Computed values

- ordered NbMo2.5W2.5 in P2/c, -0.5% (001) biaxial strain: r2SCAN volume 16.0 Å^3/atom
- CoFe2Ni5 in Cmmm: PBEsol volume 10.6 Å^3/atom
- In3Te4 in R-3m, +0.8% uniaxial strain along [1-100]: r2SCAN+D3(BJ) lattice parameter along the a axis 4.294 Å, lattice constant c 41.14 Å, ρ 6.518 g/cm³, ⟨d_NN⟩ 2.933 Å, shortest Te–neighbor distance in the first coordination shell 2.866 Å, largest Te–ligand distance in the first coordination shell 3.235 Å; vs measured: unstrained In3Te4 (hR7, R-3m): a = 4.27, c = 40.9 Å
- Hg3STe2 in P1: PBEsol electron band mass 0.52 m_0